First-principles data

With DFT (PBEsol), we obtain for Ba2Cd2Cu4ZnHg (C222) a mean density of states in a window of roughly ±0.4 eV centred on EF of 0.515 states/eV per atom, a polycrystalline shear modulus in the Voigt-Reuss-Hill approximation of 17.07 GPa, an isotropic Young's modulus in the Voigt–Reuss–Hill (VRH) scheme of 46.50 GPa, a highest Γ-point phonon frequency of the simulation cell of 175.3 1/cm, an enthalpy of mixing ΔH_mix from the I-4m2 end members BaCdCu2Zn and BaCdCu2Hg of -1.314 meV/atom and a ν_VRH of 0.362.
Calculations on K5AuI3Br (Cm) with r2SCAN meta-GGA yield a ΔHf of -1.6 eV atom⁻¹.
Calculations on In2S2Te (I41md) with DFT (PBEsol) yield a me* of 0.21 m_0.
Calculations on ordered Ga0.5Al0.5S (Pnma) with r2SCAN meta-GGA yield a V/N of 22 Å^3/atom.
Calculations on rock-salt ScN (uniaxially strained by +4.5% along [111], zero transverse strain) with HSEsol yield a theoretical direct band gap of 1.796 eV, a strain energy per atom of 32.23 meV/atom and a uniaxial normal stress (compression negative) of 20.51 GPa. Measurements on unstrained ScN (rock-salt, Fm-3m) find a smallest direct gap of 2.1 eV.
With r2SCAN meta-GGA, we obtain for LaSF (P63/mmc) a total energy with respect to the P4/nmm structure of 30.19 meV/atom.
With SevenNet-0 (machine-learned potential), we obtain for the Au-Ag-Zn compound Au2AgZn (C2/m) (remark: doubtful: it relaxed to a cell whose proportions differ from the given one's by over 8%) an incompressibility of 100 GPa.
Calculations on LaMoO4 (lanthanum molybdenum oxide) (C2/c) with DFT (PBEsol) yield a longitudinal sound speed in the polycrystalline material of 5.903 km s⁻¹, a transverse acoustic velocity vT in polycrystalline form of 3.028 km s⁻¹ and a θD from the mean sound velocity of 425.7 K.